DFT results

| Crystal | Symmetry | System | Theory | Result |
|---|---|---|---|---|
| BiSbSe3 | R3m, rhombohedral | - | r2SCAN+rVV10 | net spin moment 0.00 μB per atom |
| Gd2W2O9 | P21/c | - | r2SCAN meta-GGA | volume per atom 12.4 A^3/atom |
| SrCuZnF7 | P21/m | - | r2SCAN meta-GGA | maximum atomic magnetic moment μ_max 1.20 Bohr magnetons; saturation magnetisation μ_0M_s 0.00 T; energy of the lowest non-ferromagnetic order relative to the ferromagnetic state -5 meV per magnetic atom |
| PbMg2O4 | P4_122, tetragonal | - | HSEsol | volume per atom 11.9 A^3/atom |
| CaNi5 | P6/mmm, hexagonal | - | r2SCAN meta-GGA | formation energy per atom -0.08 eV/atom |
| Nb2InSn | Pm, monoclinic | - | r2SCAN meta-GGA | formation energy per atom -0.12 eV/atom |
| Sr3Mo2O7 | C2/c, monoclinic | - | r2SCAN+U | formation energy per atom -2.72 eV/atom |
| KTlHg2Te4 | I-42m, tetragonal | (110) surface plane | r2SCAN+rVV10 | surface energy per unit area 0.30 J/m² |